First-principles data

Nb6FeAs2 (space group P31m), neutral As vacancy, 27-atom cell, from the pure elements by MACE-MPA-0 (machine-learned potential) → E_f 3.32 eV
In5Al2As6Sb (space group Cm), neutral As-on-Al antisite (next to 4 As), 28-atom cell, from the pure elements by DFT-PBEsol (remark: doubtful: it relaxed to a cell whose proportions differ from the given one's by over 8%) → E_f 1.99 eV
tetragonal LaIrRhSb2 (space group P4/nmm, tetragonal), neutral antimony-on-rhodium antisite defect (SbRh), vs. pure elements, 30 atoms/cell by SG4 (remark: doubtful: it includes the strain energy of another functional's geometry) → E_f 0.93 eV
Ba2CaBiO6 (space group R-3), neutral O vacancy, 30-atom cell, from the pure elements by MACE-MPA-0 (machine-learned potential) → E_f 0.02 eV
hexagonal CaPd2Sn (space group P6_3/mmc, hexagonal), neutral calcium interstitial (Ca(i)), vs. pure elements, 32 atoms/cell by PET-OMat-S (machine-learned potential) → E_f 0.26 eV
rhombohedral Ni3InSnSe2 (space group R-3m, rhombohedral), neutral tin monovacancy (VSn), vs. pure elements, 28 atoms/cell by r2SCAN-L (remark: doubtful: it includes the strain energy of another functional's geometry) → E_f 1.09 eV
Pb2CdS3 (space group P-3m1), neutral Pb vacancy, 24-atom cell, from the pure elements by DFT-r2SCAN → E_f 2.57 eV
cubic NpAl3 (space group Pm-3m, cubic), neutral aluminum monovacancy (VAl), supercell of 32 atoms, under aluminum-rich conditions by DFT-PBEsol (remark: not the ground state) → E_f 2.22 eV
tetragonal RbLiSe (space group P4/nmm, tetragonal), neutral lithium monovacancy (VLi), vs. pure elements, 24 atoms/cell by DFT-r2SCAN (remark: doubtful: it includes the strain energy of another functional's geometry) → E_f 3.19 eV
rhombohedral SrSi2 (space group R-3m, rhombohedral), neutral hydrogen interstitial defect (H(i)), supercell of 24 atoms, under silicon-rich conditions by PET-MAD-S 1.6 (machine-learned potential) → E_f -0.04 eV
tetragonal Sr8ZnBi5 (space group I-4, tetragonal), neutral strontium interstitial (Sr(i)), vs. pure elements, 28 atoms/cell by DFT-r2SCAN (remark: doubtful: a label or description may not fit the structure that was computed) → E_f 1.24 eV
orthorhombic HfTa2C2 (space group Immm, orthorhombic), neutral tantalum monovacancy (VTa), vs. pure elements, 35 atoms/cell by DFT-PBEsol → E_f 5.06 eV
tetragonal CsCuF3 (space group I4/mcm, tetragonal), neutral fluorine monovacancy (VF) (6-fold site), vs. pure elements, 30 atoms/cell by PET-MAD-S 1.6 (machine-learned potential) → E_f 3.27 eV
Y4As3Sb (space group Cmmm), neutral Y vacancy (next to 4 As and 2 Sb), 32-atom cell, from the pure elements by DFT-r2SCAN → E_f 6.08 eV
orthorhombic Cd2SSe (space group Pmmn, orthorhombic), neutral sulfur-on-selenium antisite defect (SSe), vs. pure elements, 32 atoms/cell by DFT-HSE06 → E_f -0.06 eV
tetragonal Sr2Ir4GeSb3 (space group P-4m2, tetragonal), neutral germanium-on-iridium antisite defect (GeIr) (site 3 of 3), vs. pure elements, 30 atoms/cell by PET-MAD-S 1.6 (machine-learned potential) → E_f 1.18 eV